Crystal; Symmetry; Case; Functional; Result
Ba3ScTe2Se3; P63/mcm; (10-11) surface; r²SCAN+rVV10; surface formation energy 0.65 J m⁻²
BaTaSbO5; Pnma; -; r2SCAN meta-GGA; volume 15.7 Å³/atom
Cu3Br2Cl; Imm2; -; r²SCAN+rVV10; formation energy from the elements -0.39 eV atom⁻¹
h⁺ in MgO at +0.5% and −2% strain; -; -; PBEsol+U; "polaron binding energy 0.239 eV; migration barrier 0.391 eV; photoionization energy of the trapped carrier 1.81 eV"